Computed values

* O vacancy plus added NH near the interface between amorphous Al2O3 and the amorphous InGaZnO4 beneath it, 0.6 Å into the a-Al2O3 from interface 1: HISS (remark: one site in one model; the passivant doesn't stay bonded at the defect; not checked against measurements) binding energy of NH at the defect relative to a free NH radical (positive if bound), same charge 0 before and after 7.37 eV
* an O vacancy with added NH near the interface of amorphous SiO2 on amorphous InGaZnO4, 6.4 Å into the amorphous InGaZnO4 from interface 1: HISS (remark: one site in one model; a nearby site is lower; a lower state of another sort isn't counted; a lower structure may be missing; the passivant doesn't stay bonded at the defect; includes a wider rearrangement of the stack; an unsure charge correction; not checked against measurements) binding energy of NH at the defect relative to a free NH radical (positive if bound), same charge +2 before and after 2.46 eV, energy released on binding a free NH radical with the Fermi level at the top of the amorphous InGaZnO4 valence band 6.90 eV, E_b(NH) (free-radical reference, E_F at mid-gap of a-InGaZnO4, positive if bound) 3.61 eV
* O vacancy plus added NH near the interface between amorphous HfO2 and the amorphous In2O3 beneath it, 1.0 Å into the a-HfO2 from interface 1: HISS (remark: one site in one model; a lower structure may be missing; the passivant doesn't stay bonded at the defect; not checked against measurements) binding energy of NH at the defect relative to a free NH radical (positive if bound), same charge +2 before and after 2.30 eV